Simulation summary

Within r2SCAN50, the point defect Bi<sub>Te</sub> in KTeOF<sub>3</sub> in P2<sub>1</sub> (1 of 4 replaced) is found to have a computed E<sub>LUMO</sub> − E<sub>HOMO</sub> of 7.399 eV, a cell spin magnetic moment of 1 μ_B and a maximum local spin moment of 0.913 μ_B. Within PBEsol0, the point defect Re<sub>Li</sub> in lithium oxide (Li<sub>2</sub>O) in Fm-3m (3.85% Re doping) is found to have a computed E<sub>LUMO</sub> − E<sub>HOMO</sub> of 3.213 eV.